Computed values

Crystal & Space group & Theory & Result \\
\hline
Y$_3$Ni$_2$Sn$_7$ & Cmmm & r2SCAN & width of the energy range where the principal components of Re ε differ in sign 0.00 eV; average interband ε₂ between 800 and 2500 nm 47 \\
V$_6$RhAl & Pm$\bar{3}$ & r2SCAN & shortest V–V distance 2.36 Å; nearest-neighbour bond length d(V–Rh) 2.65 Å; nearest-neighbour bond length d(V–Al) 2.66 Å \\